Calculated properties

CsFeMoO5 (Cmc21) / DFT (r2SCAN) / largest local moment 3.49 μB / Js 0.00 T / FM stabilisation energy against the most favourable competing order -334.1 meV per magnetic atom
MnSi2B12 (Pnma) / DFT (r2SCAN) / largest local moment 3.94 μB / Js 0.00 T / FM stabilisation energy against the most favourable competing order -50 meV per magnetic atom
YZr2Te3 (P-6m2) / r²SCAN+rVV10 (remark: the magnetic order is undecided) / largest local moment 0.27 μB / Js 0.06 T / Fermi-level spin polarization magnitude 67 % / FM stabilisation energy against the most favourable competing order 0.0 meV per magnetic atom
CrMnAsF (P4/nmm) / r²SCAN+rVV10 / largest local moment 4.34 μB / FM stabilisation energy against the most favourable competing order -153 meV per magnetic atom